Crystal	Symmetry	Method	Result	observed
Bi4MnTe7	C2/m, monoclinic	r²SCAN+rVV10	Mn spin moment magnitude (with SOC) 4.38 μB	-
Mg15Zr	P-6m2, hexagonal	r2SCAN meta-GGA	lightness in the CIE L*a*b* color space 91; CIELAB a* 2; color parameter b* -1; chroma C* 3	-
Mg2ZnAl2	C2/c, monoclinic	r2SCAN meta-GGA	avg. Bader vol. (Mg) 12.3 Å^3; avg. Bader vol. (Zn) 25.8 Å^3; avg. Bader vol. (Al) 23.1 Å^3	-
Zr2WB6	P6/mmm, hexagonal	r2SCAN meta-GGA	density of states at the Fermi level 0.26 per eV per atom	-
Ag2NiMnO4	P2/m	r²SCAN+U	shear modulus of elasticity 44.2 GPa; Young's modulus of elasticity 121 GPa; transverse contraction ratio 0.37; crystal density 6.93 g/cm³; inverse volume compressibility 147 GPa; AU 6.4	-
Sr3Nb2VO9	P-3m1	r²SCAN+U	C11 283 GPa; C12 92.0 GPa; C13 103 GPa; C33 272 GPa; C44 108 GPa; C14 -16.9 GPa	-
Ca2(BO3)(OH)·H2O	P1, triclinic	r2SCAN meta-GGA	minimum H–O interatomic distance 0.96 Å; minimum B–O interatomic distance 1.37 Å; minimum Ca–O interatomic distance 2.25 Å	-
NaMgFe(SO4)3	R-3, rhombohedral	r²SCAN+U	magnetic moment per atom 0.00 μB/atom	-
YRh2B	P6_222, hexagonal	r2SCAN meta-GGA	principal component of the electric field gradient at the yttrium site -4.50 ×10²¹ V/m²; electric field gradient asymmetry η at the yttrium nucleus 0.20; principal component of the electric field gradient at the rhodium site -8.10 ×10²¹ V/m²; electric field gradient asymmetry η at the rhodium nucleus 0.77; principal component of the electric field gradient at the boron site -1.04 ×10²¹ V/m²; electric field gradient asymmetry η at the boron nucleus 0.93	-
Ta2Nb6W	P-1, triclinic	r2SCAN meta-GGA	tantalum 5d occupation number per atom 3.9; normalized first moment of the occupied Ta 5d projected density of states about EF -1.67 eV; niobium 4d occupation number per atom 4.3; normalized first moment of the occupied Nb 4d projected density of states about EF -1.73 eV; tungsten 5d occupation number per atom 4.9; normalized first moment of the occupied W 5d projected density of states about EF -1.99 eV	-
Zn2GaSn	I-42d, tetragonal	r2SCAN meta-GGA	interband ε2 at 3 eV 17; interband ε2 at 5 eV 4.0	-
Sr2Pt3GeSi4	P-4m2, tetragonal	r2SCAN meta-GGA	unscreened free-electron (Drude) plasma energy 4.71 eV; unscreened plasma energy (minimum over polarisation directions) 2.18 eV; lowest-energy plasmon 16.04 eV; −Re(ε)/Im(ε) at a wavelength of 633 nm 0.47; solar absorptivity of the opaque material 38 %; visible light transmission (VLT) through a 10 nm film 32 %	-
Cu3InS4	Pmn2_1, orthorhombic	r2SCAN meta-GGA	mean Bader charge on copper atoms 0.63 e; mean Bader charge on indium atoms 1.31 e; mean Bader charge on sulfur atoms -0.80 e	-
La2MnN3	Immm	HSE06 hybrid DFT	calculated energy gap 0.74 eV	-
CrRh6Cu	P4/mmm, tetragonal	r2SCAN meta-GGA	incompressibility 241 GPa	-
RhZnSn	P4/nmm	r2SCAN meta-GGA	interband ε2 at 0.5 eV 25; interband ε2 at 0.75 eV 32; interband ε2 at 1 eV 42; interband ε2 at 1.25 eV 24; interband ε2 at 1.5 eV 11; interband ε2 at 2 eV 6.5	-
Cs2PoBr6	Fm-3m, cubic	r²SCAN+rVV10	shear modulus of elasticity 8.4 GPa; Young's modulus of elasticity 21.3 GPa; transverse contraction ratio 0.27; crystal density 4.82 g/cm³; inverse volume compressibility 15.2 GPa; AU 0.39	density = 4.75 g/cm³ (face-centered cubic)
RaSrMn2O6	P63/mmc	r2SCAN meta-GGA	mean local plus induced spin moment per Mn atom 2.89 μB	-
ZnCo4Se8	F-43m, cubic	r2SCAN meta-GGA	ratio of absorption cross-section to particle volume for a small sphere suspended in water at wavelengths of 400 to 700 nm 18 μm²/μm³; ratio of absorption cross-section to particle volume for a small sphere suspended in water at wavelengths of 700 to 1350 nm 6.9 μm²/μm³	-
LaMg2Ag4	I4/mmm, tetragonal	r2SCAN meta-GGA	interband ε2 at 3 eV 7.0; interband ε2 at 5 eV 5.1	-
IrBrF2	C2/m	r²SCAN+rVV10	intralayer electron effective mass 1.3 m0; electron density-of-states effective mass 2.1 m0; CB effective density of states at 300 K 7.6e+19 cm^-3; energy difference between the first and second conduction bands 0.13 eV; effective hole mass 3.5 m0; hole effective mass parallel to the layers 3.7 m0	-
Ba4RhAsI2	P2/m, monoclinic	r²SCAN+rVV10	avg. Bader vol. (Ba) 30.1 Å^3; avg. Bader vol. (Rh) 40.3 Å^3; avg. Bader vol. (As) 45.1 Å^3; avg. Bader vol. (I) 53.6 Å^3	-
ordered ZnGa0.25Al1.75	P-3m1, trigonal	r2SCAN meta-GGA	Zn 3d projected DOS at the Fermi level (states/eV per Zn atom) 0.014; Ga 4s projected DOS at the Fermi level (states/eV per Ga atom) 0.13; Ga 4p projected DOS at the Fermi level (states/eV per Ga atom) 0.25; Al 3p projected DOS at the Fermi level (states/eV per Al atom) 0.26	-
SrIrF6	P-1, triclinic	r2SCAN meta-GGA	Ir magnetic moment 0.51 μB	-